First-principles data

Formula  Symmetry  Functional  Result
Sr2FeWO6  P-1  r2SCAN+U  d_NN(W–O) 1.91 angstrom; d_NN(Fe–O) 2.07 angstrom; d_NN(Sr–O) 2.53 angstrom
Y8IrPd2  C2/m  DFT-r2SCAN  ρλ product along the least favorable axis 35.5 ×10⁻¹⁶ Ω m²; degree of transport spin polarisation 5 %
CaAu2BiSb  P21/m  r2SCAN+rVV10  unscreened plasma frequency 2.95 eV; root mean square (RMS) electron velocity on the Fermi surface 7.19 ×10⁵ m/s; λ × ρ_0 42.8 ×10⁻¹⁶ Ω m²; ω_p,min 1.57 eV; largest principal value of ω_p 3.76 eV; resistivity × MFP along the best axis 26.8 ×10⁻¹⁶ Ω m²
SrMgPd2Ge2  P-3m1  DFT-r2SCAN  principal EFG component V_zz at the Ge site 2.98 ×10²¹ V/m²; asymmetry parameter of the electric field gradient at Ge 0.00; magnitude of the Ge quadrupole coupling constant 14.1 MHz; highest Ge NQR frequency 2.35 MHz
V3MoRh2  Cmmm  DFT-r2SCAN  Bader partial charge averaged over V sites 0.98 e; Bader partial charge averaged over Mo sites -0.50 e; Bader partial charge averaged over Rh sites -1.23 e
C3H9Br3P2  P21/c  DFT-HSE06  calculated E_g^dir 3.49 eV; calculated fundamental gap including spin–orbit effects 3.43 eV
Rb3CePr2S6  C2/m  r2SCAN+rVV10 shifted to the HSE06 gap  refractive index at 589 nm normal to the ab plane 1.98; real part of the refractive index for E ∥ b at 589 nm 2.09; index of refraction for a-polarized light (589 nm) 2.09
NaAg(BF4)2  R-3  DFT-r2SCAN  principal EFG component V_zz at the Na site -0.98 ×10²¹ V/m²; asymmetry parameter of the electric field gradient at Na 0.00; magnitude of the Na quadrupole coupling constant 2.48 MHz; highest Na NQR frequency 1.24 MHz; principal EFG component V_zz at the Ag site 1.04 ×10²¹ V/m²; asymmetry parameter of the electric field gradient at Ag 0.00
Cs3SbS4  Pnma  r2SCAN+rVV10  conduction-band effective mass along b 0.57 m_e; effective electron mass in the c direction 1.1 m_e; electron effective mass m_e* along the a direction 1.2 m_e
MgZnTe2  Pmc21  r2SCAN+rVV10  ΔE_f -0.76 eV/atom
CaCu3O(PO4)3  P21/m  DFT-r2SCAN  Bader partial charge averaged over Ca sites 1.69 e; Bader partial charge averaged over Cu sites 1.53 e; Bader partial charge averaged over P sites 3.87 e; Bader partial charge averaged over O sites -1.38 e
NaBC6H3F5  P21  r2SCAN+rVV10  elastic tensor component C46 1.1 GPa
BaMg3GeN4  Cm  DFT-r2SCAN  bulk modulus B_0 113 GPa
Sc6C3P  P21/m  DFT-r2SCAN  Bader partial charge averaged over Sc sites 1.54 e; Bader partial charge averaged over C sites -2.39 e; Bader partial charge averaged over P sites -2.06 e
C19H16BrNO  P21  r2SCAN+rVV10  number of 2p electrons per nitrogen atom in filled states 3.5; normalized first moment of the occupied N 2p projected density of states about the VBM -6.02 eV; number of 4p electrons per bromine atom in filled states 5.0; normalized first moment of the occupied Br 4p projected density of states about the VBM -3.10 eV
HfZrNb2Ge2  I4mm  DFT-r2SCAN  Re(ε) at 633 nm 4.1; ε″(633 nm) 25